α-cristobalite SiO2(101) with a single-silanol density of 4.9 nm⁻², reaction O-H* + SiH2Me2 → O-SiHMe2* + H2 (first ligand exchange), simulation box cross-sectional area: 1.63 nm2; transition-state theory on rev-vdW-DF2//r²SCAN+rVV10 (remark: r2SCAN+rVV10 missed its lab check on barriers); log10 of the rate constant of crossing the barrier in s⁻¹ (from the adsorbed state, 300 °C): -0.7; log10 of the rate constant of crossing the barrier in s⁻¹ (from the adsorbed state, 400 °C): 1.2
β-Si3N4(0001) terminated with 6.0 NH2 and 6.0 NH groups per nm², reaction N-H* + Zr(OMe)4 → N-Zr(OMe)3* + MeOH (first ligand exchange), simulation box cross-sectional area: 1.50 nm2; transition-state theory on HSE06-D3(BJ)//r²SCAN+rVV10 (remark: r2SCAN+rVV10 missed its lab check on barriers; the products lie above the transition state); log10 of the rate constant of crossing the barrier in s⁻¹ (from the adsorbed state, 100 °C): 3.2; log10 of the rate constant of crossing the barrier in s⁻¹ (from the adsorbed state, 200 °C): 5.1; log10 of the rate constant of crossing the barrier in s⁻¹ (from the adsorbed state, 300 °C): 6.3; log10 of the rate constant of crossing the barrier in s⁻¹ (from the adsorbed state, 400 °C): 7.2